We ran DFT (r2SCAN) on a (10-12) grain boundary in Ru with O for its tight atom and found that its average segregation energy per defect is -1.96 eV, its γ$_{GB}$ is -0.82 J/m^2 and its excess volume is 0.545 Å.
We ran HSE06 (our DFT code, free layers: 2, layers: 4) on oxygen on Re(0001) at -3% strain and found that its incremental adsorption energy of O from 1/2 to 1 ML coverage is -2.96 eV.
We ran CCSD(T) (PySCF, basis: cc-pV(T+d)Z) on the pathway for SiCl(OH) insertion into the H$_{3}$Si-SiH$_{3}$ bond and found that its insertion barrier height is 110.10 kJ mol⁻¹.
We ran DFT (r2SCAN) on the Ru (10$\bar{1}$3) GB with S at both interstitial site 1 and the large-volume substitutional site and found that its average segregation energy per defect is -1.56 eV, its γ$_{GB}$ is -1.44 J/m^2, its excess volume is 1.31 Å and its specific grain boundary resistance is 0.707 fΩ m².
We ran DFT (r2SCAN) on Sn-doped a-Ti$_{0.50}$(Si,Ge)0.50/Si$_{0.5}$Ge$_{0.5}$ contact sample 13 (dopant on Si site 1, plane 4, coordination: 2 Ge + 2 Si) and found that its dopant-induced volume change ΔV is 6.64 Å³, its energy remaining after the dopant is removed is 0.00075 eV and its magnitude of the irreversible volume change left after dopant removal is 0.12 Å³.
When a (10-12) grain boundary in Ru with C in hole 1 and O for its roomy atom is calculated with LDA (SIESTA, on a learned potential's structure, single-ζ), the specific grain boundary resistance is 0.946 fΩ m².
We ran RPA (GPAW, free layers: 2, k points: 12, layers: 4) on O/Al(111) at -4.8% strain and found that its incremental adsorption energy of O from 1/2 to 1 ML coverage is -4.40 eV.
When the Li jump along Si(0)-Si(2+)-O in model A of the SiO$_{2}$/Si(001) interface (entry 10, Si-Si bond length 2.37 Å, Si-O-Si bond angle 138°) at an applied strain of +6.0% is calculated with r2SCAN (VASP, relaxed, cutoff ev: 600, force limit: 0.04, mesh: 3, smearing ev: 0.05), the energy change ΔE of the diffusion jump is -0.570 eV.
When O/Ni(111) at +1.5% strain is calculated with BEEF-vdW (VASP, free layers: 2, k points: 18, layers: 4), the O adsorption energy at 1/4 ML coverage is -2.20 eV and the ΔWF at 1/4 ML coverage is 0.85 eV.
When As substituting for Si in plane 4 (site 6, 4 Si neighbors) at the a-Ti$_{0.50}$Si$_{0.50}$/Si interface, wide sample 6 is calculated with r2SCAN (VASP, relaxed, k points: 3), the energy change on segregation from the bulk is -0.45 eV, the Φ$_{Bn}$ shift is -0.374 eV and the dopant-induced volume change ΔV is 1.39 Å³.
When Sb for Ge in the film (site 6, with 5 Ti and 2 Si as neighbours) at a contact of amorphous Ti0.50(Si,Ge)0.50 on Si0.5Ge0.5, sample 6 is calculated with DFT (r2SCAN), the dopant-induced volume change ΔV is 2.16 Å³, the energy remaining after the dopant is removed is 0.00063 eV and the magnitude of the irreversible volume change left after dopant removal is 0.056 Å³.
When S for Si in plane 1 (site 2, with 2 Ti and 3 Si as neighbours) at a contact of amorphous Ti0.50Si0.50 on Si, sample 13 is calculated with r2SCAN (VASP, unrelaxed, k points: 4), the energy change on segregation from the bulk is -1.15 eV and the Φ$_{Bn}$ shift is -0.197 eV.
When the B dopant occupying Si site 7 in the film of an a-Ti$_{0.33}$(Si,Ge)0.67-on-Si$_{0.5}$Ge$_{0.5}$ contact (coordination 4 Ti + 2 Ge + 2 Si, sample 4) is calculated with r2SCAN (VASP, relaxed, k points: 4), the energy change on segregation from the bulk is -0.42 eV, the Φ$_{Bn}$ shift is 0.01 eV and the dopant-induced volume change ΔV is -5.10 Å³.
We ran kinetic Monte Carlo on the mean of r2SCAN and BEEF-vdW on oxygen on a monolayer of Ru on Re(0001), after 30 L of O2 at 400 K (remark: a saddle wasn't confirmed) and found that its surface coverage of O atoms is 0.59 ML.
We ran r2SCAN (our DFT code, on a learned potential's structure, mesh ang: 32) on a Σ13(510) grain boundary in Mo with vacancies at both the loose site and the tight site and found that its average segregation energy per defect is -3.05 eV and its γ$_{GB}$ is 2.009 J/m^2.
When a Σ13(510) Cu grain boundary with S substituted at the tight site is calculated with DFT (r2SCAN), the excess volume is 0.708 Å and the specific grain boundary resistance is 0.441 fΩ m².